First-principles data

According to r2SCAN meta-GGA, interstitial Ti in amorphous HfAl2O5 (q = 0, ensemble mean over amorphous models, lowest-energy site in each) (remark: this method missed its lab check; a learned potential made the glass; an electronic state is unsure) has a nearest-neighbor distance of Ti of 2.00 Å.